Simulation summary

With hybrid DFT (HSE06), we obtain for CrNaK$_2$H$_6$ [Fm-3m, #225] a maximum site-projected spin moment of 3.013 μB. Calculations on a S dopant on a Sb site ($\mathrm{S_{Sb}}$) (7-fold site) in Ba$_5$Sb$_4$ [P2$_1$/c, #14] (1 in 16) with DFT (PBEsol) (remark: doubtful: differences from other cells or methods may come from unequal k-meshes, smearings or other settings) yield a maximum site-projected spin moment of 0.057 μB. Calculations on a neutral H vacancy ($\mathrm{V_{H}}$) (2-fold site) in KH$_3$Cu$_2$Se$_2$O$_{10}$ [C2/m, #12] (36-atom cell) with DFT (PBEsol) yield a maximum site-projected spin moment of 0.454 μB. Calculations on a (110) slab of AuPdV [I4mm, #107] (3.9 Å film) with DFT (LDA) (remark: doubtful) yield a maximum site-projected spin moment of 1.157 μB. With hybrid DFT (HSE06), we obtain for a Re dopant on a Nb site ($\mathrm{Re_{Nb}}$) in wolframite-type NbScO$_4$ [P2/c, #13] (25% Re) (remark: doubtful) a maximum site-projected spin moment of 1.056 μB. With hybrid DFT (HSE06), we obtain for a (010)-cut slab of AlAg$_2$Mn$_2$S$_6$ (about 10 Å thick (on the ordered crystal's own axes), with Te for the outermost S) a maximum site-projected spin moment of 3.453 μB. Calculations on a (11-20) slab of VCrTlI$_6$ [P312, #149] (7.1 Å film) with HISS yield a maximum site-projected spin moment of 3.735 μB. With DFT (PBEsol), we obtain for V$_2$Al$_2$O$_7$ [C2/c, #15] a maximum site-projected spin moment of 0.775 μB. Calculations on a (11-20) slab of VYN$_2$ [P6$_3$/mmc, #194] (7.7 Å film) with optPBE-vdW yield a maximum site-projected spin moment of 0.503 μB. With r2SCAN+rVV10, we obtain for a (010) slab of HfBi$_2$FeO$_6$ [P2$_1$/c, #14] (12.0 Å film) a maximum site-projected spin moment of 3.469 μB. With r2SCAN+rVV10, we obtain for calcite-type FeBO$_3$ [R-3c, #167] a maximum site-projected spin moment of 3.932 μB. Measurements on FeBO3 (R-3c) find an ordered moment of 4.7 μB (for Fe, 77 K). Calculations on a (110) slab of GaCo$_2$Ta [Fm-3m, #225] (6.2 Å film) with DFT (r2SCAN) (remark: doubtful) yield a maximum site-projected spin moment of 0.990 μB.